Simulation summary

| crystal | symmetry | functional | remark | alloy formation enthalpy from the Pnma parent compounds SrO2 and BaO2 [meV per atom] |
|---|---|---|---|---|
| BaSr3O8 | Pmm2, #25 | DFT-r2SCAN | doubtful: the cell and its end members may not have kept one structure | 19.23 |